With DFT (r2SCAN), we obtain for Co4Ni5 (space group I4/mmm) a net magnetic moment μ of 1.20 μ_B/atom.
Calculations on ordered Sr0.5Ca0.5Se2 (space group P2/c) with SevenNet-0 (machine-learned potential) yield a compression modulus of 34 GPa.
Calculations on BaO4Y2 (space group Cmcm) with SCAN+rVV10 yield a m_e* of 0.60 m_0.
With DFT (r2SCAN), we obtain for La2TiY (space group Pmmm) an enthalpy of formation of 0.23 eV per atom.
With PET-OMAD-S (machine-learned potential), we obtain for ScGaN2 (space group Cm) (-2% uniaxial strain along [010]) a wavenumber of the lowest-lying optical phonon at the Brillouin zone centre (negative if imaginary) of 130.6 cm-1.
With r2SCAN+D3(BJ), we obtain for Ga2SnSi3O11 (space group P1) (remark: without LO-TO splitting) an ω_max(Γ) of 1102 cm-1.
Calculations on BaCuO2 (space group Cmmm) with DFT (LDA) yield a calculated energy gap of 0.00 eV.
With DFT (PBEsol), we obtain for Cu2ZnSiSe2Te2 (space group Fmm2) (+1% uniaxial strain along [001]) an average volume per atom of 23.3 Å³/atom.
Calculations on InGa3P4 (space group P3m1) (-2.4% biaxial strain in the (10-10) plane) with r2SCAN0 yield an average volume per atom of 20.6 Å³/atom.
Calculations on Au4ScZn3 (space group P4/mmm) with DFT (PBEsol) (remark: without LO-TO splitting) yield an ω_max(Γ) of 231 cm-1.
Calculations on Au2CaSb2Sr (space group Cm) with SOGGA11 (remark: doubtful: the cell and its end members may not have kept one structure) yield a formation energy referenced to the P-6m2 phases of SrAuSb and CaAuSb of 6.266 meV atom⁻¹.
Calculations on FTeY (space group P63mc) with SCAN+rVV10 yield an enthalpy of formation of -2.71 eV per atom.
Calculations on TiRhGa (space group P63/mmc) with DFT (PBEsol) yield an in-plane ρλ product of 12.23 10⁻¹⁶ Ω m², a ρλ along the c-axis of 7.724 10⁻¹⁶ Ω m², a ν (Hill average) of 0.350, a longitudinal wave speed c_L in a polycrystal of 5.561 km s⁻¹, a transverse acoustic velocity v_T in polycrystalline form of 2.669 km s⁻¹ and a Debye temperature derived from elastic moduli of 368.6 K.
With DFT (r2SCAN), we obtain for EuIIn2O4 (space group P4/mmm) (remark: doubtful: the cell is unstable against strain in DFT) an elastic stiffness c11 of 193.3 GPa, an elastic stiffness c12 of 79.09 GPa, an elastic stiffness c13 of 22.97 GPa, an elastic stiffness c33 of 84.99 GPa and an elastic stiffness c44 of -30.65 GPa.
In experiments on Sr2AlTaO6 (Fm-3m), the static permittivity is 11.78 (cubic, ordered). With DFT (PBEsol), we obtain for double perovskite Sr2AlTaO6 (space group Fm-3m) a static dielectric constant of 25.8.
With evGW0@r2SCAN, we obtain for Ga3O8ScZn2 (space group R-3m) (at the lattice parameters of Zn2AlGa3O8) a calculated minimum direct energy gap of 5.446 eV.